In_1 on clean InP(110), no chemical reaction with the support / r2SCAN+rVV10 (remark: this method missed its lab check) / adsorption energy relative to the isolated gas-phase atom (positive = exothermic) 2.12 eV
gas-phase dissociative ionization e⁻ + Zr(NH2)3(NMe2) → Zr(NH2)2(NMe2) + NH2⁺ + 2 e⁻ / CCSD(T)//ωB97X-D3(BJ) (remark: not checked against measurements) / thermodynamic energy threshold E_thr at 0 K 15.36 eV
zinc-blende CdTe (F-43m), Hf on Cd's site / DD-RSH-CAM / nearest-neighbour Hf–Te distance, charge state +1 2.81 Å / off-center distance of the Hf dopant, charge state +1 0.05 Å
elementary step H2* → 2 H* on the Al-terminated (110) surface of Al3Ta bearing 15.8 preadsorbed Ta per nm², supercell area of 1.4 nm² / r2SCAN+rVV10//rev-vdW-DF2 (remark: the same calculation in rev-vdW-DF2 missed its lab check on clean surfaces' barriers) / reverse reaction barrier with respect to separately adsorbed products 2.07 eV / transition-state level on the energy profile, with the gas-phase reactant as zero -0.48 eV
the aqueous oxidation of the Ge-Ge bond of GeH3-GeH3 (a cluster model of germanium) by H2O2, 3 further explicit waters, etchant at 1 mol/L, one-step oxidation / r2SCAN-D4/SMD//B3LYP-D4 (remark: this method missed its lab check) / ΔG‡ relative to separated reactants for 2 Ge-O bonds forming, Ge-Ge bond breaking and O-O bond breaking, 25 °C 136.0 kJ/mol
4H-carborundum, S_Si, 4H polytype, charge -1, Cs symmetry, atom: the defect's S, with 3 C as neighbours / DFT (r2SCAN) / highest single-atom vibrational wavenumber with all other atoms frozen 368 cm-1 / Einstein wavenumber along the intermediate principal axis (all other atoms fixed) 351 cm-1 / lowest principal Einstein frequency of the atom with the rest of the lattice held fixed 315 cm-1 / largest wavenumber from the one-atom partial Hessian (rest of the 96-site supercell frozen, one k-point) 347 cm-1
bcc W Σ3(110) twist GB with N solute, solute in interstitial positions, 2.35 per nm² of boundary area / LAK + Landauer transport (remark: the same calculation in r2SCAN missed its lab check on pure metals' clean boundaries; the functionals differ widely on the added resistance; may not be converged) / change in specific resistance relative to the clean grain boundary -0.46 fΩ m² / specific resistance 1.61 fΩ m² / mean electron reflectance 52.9 % / Landauer G/A 0.3293 ×10¹⁵ S/m²
germanium (Fd-3m, no. 227), ordered alloy with Si on 1 of 16 Ge sites, charge-neutral Ge15Si cell with F-43m symmetry, sheared on the (111) plane in the [11-2] direction, remaining stresses relaxed to zero / DFT (r2SCAN) / normal strain εn across the shear plane at γ = 1.4% 0.0 % / normal strain εn across the shear plane at γ = 3.5% 0.0 % / normal strain εn across the shear plane at γ = 7% 0.1 % / normal strain εn across the shear plane at γ = 10.5% 0.2 % / normal strain εn across the shear plane at γ = 14% 0.3 % / normal strain εn across the shear plane at γ = 17.5% 0.4 %
TiN(111)/o-Hf0.5Zr0.5O2/TiN(111) capacitor, O atom (bonded to 2 Hf at 2.13 Å and 2 Zr at 2.17 to 2.39 Å; 2.7 Å from the defect's centre; 3.8 Å into the orthorhombic Hf0.5Zr0.5O2 from the electrode's outer plane that the polarization points away from) at an O vacancy (1.4 Å outside the electrode's outer plane that the polarization points away from) in a stack / DFT (r2SCAN) (remark: one small model of the interface; the stack's own moments are left out) / ground-state Bader charge of O -1.39 e
InAlP2 (P-4m2), Cd on Al's site / DFT (r2SCAN) / number of unpaired electrons in the 0 charge state 1 / number of unpaired electrons in the -1 charge state 0.0 / m_loc(Cd), q = 0, PAW-sphere projection 0.02 μB
hydroxylated hexagonal La2O3(0001), with 10.0 OH per nm², Cl atom (bonded to 2 La of the surface; accepting 3 H bonds from O) of reacted SiMe3Cl (split into C3H9Si (on O) and Cl (on La)), coverage 0.83 per nm² / HSE06 ΔSCF on r2SCAN+rVV10 geometries (remark: its lab check passed, but had no case like this; one of several forms of this termination; the surface is metastable, as it has a lower form; other products may be lower; a little less sure, as it converged slowly) / EB(Cl 2p3/2) (adsorbate-free surface E_vac = 0, calibrated to one experimental line) 201.39 eV
bare TiO2(110) in the rutile structure, ordered monolayer of the phosphonic acid C10H6F17O3P (R-PO(OH)2 → RPO3H* + H*, R = 1H,1H,2H,2H-perfluorodecyl, H* on a surface anion), areal density 3.49 nm⁻², 2-molecule supercell / rev-vdW-DF2 (remark: not checked against measurements; sensitive to the slab's thickness) / average reaction energy per adsorbate (uncoated surface and gas as reference, negative = favourable) -2.77 eV / energy change per unit area on reaction of the gas with the uncoated surface (negative if energy is released) -9.6 eV/nm²
amorphous indium gallium zinc oxide with an atomic ratio of In:Ga:Zn = 1:4:1, In atom (bonded to 6 O; 3.94 Å from the defect) at an O vacancy holding one H (charge +1; as H on metal; the missing O was bonded to 2 Ga; nearest metals Ga at 1.8 Å, Ga at 2.4 Å, Zn at 2.7 Å, Ga at 2.9 Å and Zn at 3.0 Å) / DFT (r2SCAN) (remark: not checked against measurements; a learned potential made the glass; without the cell's charged background, about 0.2 eV higher per unit of positive charge; with the core hole its sign may differ) / initial-state In 1s core-level shift (CLS) from the mean In binding energy in the defect-free film 0.37 eV / defect-induced initial-state shift in the In 1s binding energy of the same atom 0.07 eV
one additional O atom incorporated in an amorphous W39Si23N38 matrix, average over structural realizations, tunnelling omitted / RPBE + harmonic transition-state theory on rescaled r2SCAN geometries and vibrations (remark: not checked against measurements; a most stable site has a host atom moved to another place, and a lower one may have been missed; a site's energy may be too low, if the glass itself settled; a cell of the glass isn't fully settled; the settled glass's own saddles weren't calculated, which makes the barrier unsure; a lower path may have been missed; for H in metallic glasses such barriers are mostly above the measured ones; a learned potential made the glass; may be off by several orders of magnitude) / base-10 logarithm of the diffusivity in m²/s at 25 °C -61.2 / base-10 logarithm of the diffusivity in m²/s at 100 °C -50.2 / base-10 logarithm of the diffusivity in m²/s at 400 °C -30.7
TaC(100)-supported Ni_2 cluster (bare support), putative global minimum, unreacted with the surface / r2SCAN+rVV10 (remark: this method missed its lab check) / per-atom dissociation energy of the supported cluster into isolated adatoms 0.55 eV / reaction energy for cluster(N) → cluster(N−1) + isolated adatom, all adsorbed 1.10 eV / formation energy per atom relative to the bulk metal 0.90 eV / cohesive energy per atom of the adsorbed cluster, including its bonding to the surface, vs. free atoms (positive = bound) 3.95 eV
ferroelectric lithium metatantalate (R3c, no. 161), Mn_Ta / hybrid DFT (HSE06) (remark: a further charge may be stable; this method missed its lab check) / highest thermodynamically stable charge state 2 e